Simulation summary

Calculations on the tetragonal intermetallic EuZn2Sn2 (100) surface (P4/nmm) (4.5 Å thin film) with PBEsol yield a magnetization M of 1.37 μB/atom.

Calculations on rhombohedral PrTlTe2 (praseodymium thallium telluride) (R-3m) with HISS yield a magnetization M of 0.52 μB/atom.

Calculations on the trigonal intermetallic CoAl5 (11-20) surface (P-3m1) (8.4 Å thin film) with HISS yield a magnetization M of 0.24 μB/atom.

With PBEsol, we obtain for a (100) film of Ta8Pd (about 10 Å thick, with V for the outermost Ta) a magnetization M of 0.45 μB/atom.